{"compound": "three-coordinate P bonded to three C atoms in place of a dangling-bond Si near the boundary between SiO2 and the ±(0001) faces of 4H-SiC", "system": "at a depth of 0.8 Å in 4H-SiC, measured from interface 1 between its Si face (0001) and SiO2", "method": "DFT (r2SCAN)", "remark": "one site in one model; shallow levels aren't counted", "stable charge state at the VBM of 4H-SiC [e]": 1, "q at EF = E_CBM (4H-SiC) [e]": 0.00}